Computed values

| Formula | System | Method | Remark | log₁₀ of the forward reaction rate per surface site (s⁻¹) at 250 °C, back reaction ignored |
|---|---|---|---|---|
| clean tungsten (110) surface | reaction HfCp2Me2 → Hf(C5H5)2Me* + Me* (HfCp2Me2 = bis(cyclopentadienyl)dimethylhafnium) at a full inhibitor layer of bis(dimethylamino)dimethylsilane (bound by SiMe2(NMe2)2 → SiC4H12N* + C2H6N*; 1.3 per nm²), less one molecule per cell,, A = 1.48 nm², P = 10 Pa | transition-state theory on optB88-vdW//r2SCAN+rVV10 | not checked against measurements; with estimated vibrations | 4.1 |
| amorphous SiO₂ surface with an OH density of 4.1 nm⁻² | reaction O-H* + Ru(cymene)(chd) → O-Ru(cymene)(chd·H)* (Ru(cymene)(chd) = (1,3-cyclohexadiene)(p-cymene)ruthenium) at a full inhibitor layer of acetic acid (bound by AcOH + OH* → C2H3O2* + H2O; 3.4 per nm²), A = 1.45 nm², P = 10 Pa | transition-state theory on rev-vdW-DF2//r2SCAN+rVV10 | not checked against measurements; no saddle was found; one patch of a glass that a learned potential made; the products lie above the transition state; the slab has a lower form; with estimated vibrations | -16.5 |